| Compound | System | Method | Result |
|---|---|---|---|
| α-Al2O3 | F_O-H_i associate, C1 geometry, q = 0 | DFT-r2SCAN | H–Al separation averaged over 2 neighbours of the defect's hydrogen atom (80-site supercell, single-k-point sampling) 1.765 angstrom; shortest F–Al bond length at the defect (80-site supercell, single k-point) 1.766 angstrom; net spin magnetic moment 0 Bohr magnetons |
| w-AlN | O_N-H_i associate, q = 0, point group Cs | HSE06 at r2SCAN's lattice | mean separation of the defect's hydrogen atom from 2 neighbouring aluminum atoms 1.693 angstrom; mean separation of the defect's oxygen atom from 2 neighbouring aluminum atoms 1.873 angstrom |